Computed values

| Compound | Space group | Theory | Volume per atom [A^3/atom] |
|---|---|---|---|
| NaAlP<sub>2</sub>Se<sub>4</sub>S<sub>2</sub> | P1, #1 | r²SCAN+D3(BJ) | 23.1 |